| Formula | Theory | Valence band offset ΔE$_{v}$ (positive if lower in Si$_{3}$N$_{4}$) [eV] | Conduction band offset ΔE$_{c}$ (positive if lower in Si$_{3}$N$_{4}$) [eV] |
|---|---|---|---|
| NbFeSb(110) (F$\bar{4}$3m)/Si$_{3}$N$_{4}$(11$\bar{2}$0) (P6$_{3}$/m) | r2SCAN+rVV10 with HSE06 band edges | 1.95 | -2.58 |